## ordered Ge0.05Si0.95C [Pm, no. 6], (010) facet
band alignment (HSE06, as a correction to r²SCAN+rVV10) results
HSE06 driving force for photocatalytic H₂ evolution at pH 7: 0.96 eV
E(O₂/H₂O) − EV (HSE06, pH 7): 0.92 eV
minimum HSE06 band-edge margin of the lowest-energy surface for straddling the water redox potentials at neutral pH: 0.92 eV

## (NH4)2ThW6(S2)6(S6)S2Br14 [R-3], (10-14) surface, against: water
band alignment (HSE06, as a correction to r²SCAN+rVV10) results
HSE06 driving force for photocatalytic H₂ evolution at pH 7: 1.11 eV
E(O₂/H₂O) − EV (HSE06, pH 7): 0.75 eV
minimum HSE06 band-edge margin of the lowest-energy surface for straddling the water redox potentials at neutral pH: 0.75 eV

## SbAs3Se6 [P21/m, no. 11], (10-2) facet
band alignment (HSE06, as a correction to r²SCAN+rVV10) results
remark: about 0.4 eV less on a face of like energy
HSE06 driving force for photocatalytic H₂ evolution at pH 7: -0.07 eV

## LiCuSiS3 [Cc, no. 9], (010) facet, against: water
band alignment (HSE06, as a correction to r²SCAN+rVV10) results
remark: a learned potential puts a cut that couldn't be used 0.08 J/m² lower
HSE06 driving force for photocatalytic H₂ evolution at pH 7: 0.85 eV
E(O₂/H₂O) − EV (HSE06, pH 7): 0.93 eV
minimum HSE06 band-edge margin of the lowest-energy surface for straddling the water redox potentials at neutral pH: 0.85 eV

## PbSn9O20 [P2/m], (301) surface, against: water
band alignment (HSE06, as a correction to r²SCAN+rVV10) results
HSE06 driving force for photocatalytic H₂ evolution at pH 7: -2.56 eV
E(O₂/H₂O) − EV (HSE06, pH 7): 3.80 eV
limiting driving force for water splitting at pH 7 (HSE06): -2.56 eV

## NaAgAu2Ti2O6 [C2/m], (100) surface, against: water
band alignment (HSE06, as a correction to r²SCAN) results
HSE06 driving force for photocatalytic H₂ evolution at pH 7: 0.55 eV
E(O₂/H₂O) − EV (HSE06, pH 7): 0.21 eV
limiting driving force for water splitting at pH 7 (HSE06): 0.21 eV

## SiAsS [P2221, no. 17], (010) facet
band alignment (HSE06, as a correction to r²SCAN+rVV10) results
HSE06 driving force for photocatalytic H₂ evolution at pH 7: 0.58 eV
E(O₂/H₂O) − EV (HSE06, pH 7): 0.96 eV
minimum HSE06 band-edge margin of the lowest-energy surface for straddling the water redox potentials at neutral pH: 0.58 eV

## GeSi7C8 [P63mc], (11-20) surface, against: water
band alignment (HSE06, as a correction to r²SCAN+rVV10) results
HSE06 driving force for photocatalytic H₂ evolution at pH 7: 0.77 eV
E(O₂/H₂O) − EV (HSE06, pH 7): 1.09 eV
minimum HSE06 band-edge margin of the lowest-energy surface for straddling the water redox potentials at neutral pH: 0.77 eV

## ordered Ge0.0625Si0.9375C [P3m1, no. 156], (10-10) facet, against: water
band alignment (HSE06, as a correction to r²SCAN+rVV10) results
HSE06 driving force for photocatalytic H₂ evolution at pH 7: 1.03 eV
E(O₂/H₂O) − EV (HSE06, pH 7): 0.54 eV
minimum HSE06 band-edge margin of the lowest-energy surface for straddling the water redox potentials at neutral pH: 0.54 eV

## Cu2CdSiSe2S2 [C2, no. 5], (100) facet
band alignment (HSE06, as a correction to r²SCAN+rVV10) results
HSE06 driving force for photocatalytic H₂ evolution at pH 7: 0.49 eV
E(O₂/H₂O) − EV (HSE06, pH 7): 0.18 eV
minimum HSE06 band-edge margin of the lowest-energy surface for straddling the water redox potentials at neutral pH: 0.18 eV

## (NH4)2ThW6(HS3)2(S2)4S2Cl12 [P-1, no. 2], (10-1) facet, against: water
band alignment (HSE06, as a correction to r²SCAN+rVV10) results
remark: about 0.8 eV less on a face of like energy
HSE06 driving force for photocatalytic H₂ evolution at pH 7: 1.15 eV

## Cu2Si2S5 [Cmc21], (100) surface, against: water
band alignment (HSE06, as a correction to r²SCAN+rVV10) results
HSE06 driving force for photocatalytic H₂ evolution at pH 7: 0.88 eV
E(O₂/H₂O) − EV (HSE06, pH 7): 0.56 eV
minimum HSE06 band-edge margin of the lowest-energy surface for straddling the water redox potentials at neutral pH: 0.56 eV

## ordered Ge0.25Si0.75C [Pmn21, no. 31], (010) facet, against: water
band alignment (HSE06, as a correction to r²SCAN+rVV10) results
HSE06 driving force for photocatalytic H₂ evolution at pH 7: 1.27 eV
E(O₂/H₂O) − EV (HSE06, pH 7): 0.69 eV
minimum HSE06 band-edge margin of the lowest-energy surface for straddling the water redox potentials at neutral pH: 0.69 eV

## LiCuAl2Se4 [Pc, no. 7], (010) facet
band alignment (HSE06, as a correction to r²SCAN+rVV10) results
HSE06 driving force for photocatalytic H₂ evolution at pH 7: 0.74 eV
E(O₂/H₂O) − EV (HSE06, pH 7): 1.13 eV
minimum HSE06 band-edge margin of the lowest-energy surface for straddling the water redox potentials at neutral pH: 0.74 eV

## Ba2ZnTeO6 [Fm-3m, no. 225], (111) facet, against: water
band alignment (HSE06, as a correction to r²SCAN+rVV10) results
remark: about 1.4 eV less on a face of like energy
HSE06 driving force for photocatalytic H₂ evolution at pH 7: 0.97 eV

## ordered Cs1.5Na0.5WS4 [P-3m1, no. 164], (0001) facet, against: water
band alignment (HSE06, as a correction to r²SCAN+rVV10) results
HSE06 driving force for photocatalytic H₂ evolution at pH 7: 0.87 eV
E(O₂/H₂O) − EV (HSE06, pH 7): 0.80 eV
minimum HSE06 band-edge margin of the lowest-energy surface for straddling the water redox potentials at neutral pH: 0.80 eV

## Cu2CdGeTeSe3 [Cm, no. 8], (001) facet
band alignment (HSE06, as a correction to r²SCAN+rVV10) results
remark: from the mean of two faces 0.3 eV apart
HSE06 driving force for photocatalytic H₂ evolution at pH 7: -0.31 eV
E(O₂/H₂O) − EV (HSE06, pH 7): -0.13 eV
minimum HSE06 band-edge margin of the lowest-energy surface for straddling the water redox potentials at neutral pH: -0.31 eV

## Mg3CdTe3S [R3m], (11-20) surface, against: water
band alignment (HSE06, as a correction to r²SCAN+rVV10) results
HSE06 driving force for photocatalytic H₂ evolution at pH 7: 0.42 eV
E(O₂/H₂O) − EV (HSE06, pH 7): 0.96 eV
minimum HSE06 band-edge margin of the lowest-energy surface for straddling the water redox potentials at neutral pH: 0.42 eV

## CuMg2AlSe4 [Pmn21], (110) surface, against: water
band alignment (HSE06, as a correction to r²SCAN+rVV10) results
HSE06 driving force for photocatalytic H₂ evolution at pH 7: 0.69 eV
E(O₂/H₂O) − EV (HSE06, pH 7): 0.91 eV
minimum HSE06 band-edge margin of the lowest-energy surface for straddling the water redox potentials at neutral pH: 0.69 eV

## LiMgInTe3 [C2221], (130) surface, against: water
band alignment (HSE06, as a correction to r²SCAN+rVV10) results
HSE06 driving force for photocatalytic H₂ evolution at pH 7: 0.50 eV
E(O₂/H₂O) − EV (HSE06, pH 7): 0.86 eV
minimum HSE06 band-edge margin of the lowest-energy surface for straddling the water redox potentials at neutral pH: 0.50 eV

## Li2CdSiTe3Se [Cm, no. 8], (110) facet, against: water
band alignment (HSE06, as a correction to r²SCAN+rVV10) results
remark: from the mean of two faces 0.6 eV apart; about 0.8 eV less on a face of like energy; a learned potential puts a cut that couldn't be used 0.05 J/m² lower
HSE06 driving force for photocatalytic H₂ evolution at pH 7: 0.55 eV

## W4Mo5Se6S36 [P3, no. 143], (0001) facet, against: water
band alignment (HSE06, as a correction to r²SCAN+rVV10) results
remark: about 0.4 eV less on a face of like energy
HSE06 driving force for photocatalytic H₂ evolution at pH 7: 0.56 eV

## W7S30 [P1, no. 1], (001) facet
band alignment (HSE06, as a correction to r²SCAN+rVV10) results
HSE06 driving force for photocatalytic H₂ evolution at pH 7: 0.57 eV
E(O₂/H₂O) − EV (HSE06, pH 7): 0.60 eV
minimum HSE06 band-edge margin of the lowest-energy surface for straddling the water redox potentials at neutral pH: 0.57 eV

## Bi3AsO6 [P-1, no. 2], (100) facet, against: water
band alignment (HSE06, as a correction to r²SCAN+rVV10) results
HSE06 driving force for photocatalytic H₂ evolution at pH 7: 1.59 eV
E(O₂/H₂O) − EV (HSE06, pH 7): 0.57 eV
minimum HSE06 band-edge margin of the lowest-energy surface for straddling the water redox potentials at neutral pH: 0.57 eV